First-principles data

CdI2-type SiS2 (P-3m1)
functional: PBE+D3
remark: doubtful: it includes the strain energy of another functional's geometry
relative total energy (Ibam phase taken as zero): 83.35 meV atom⁻¹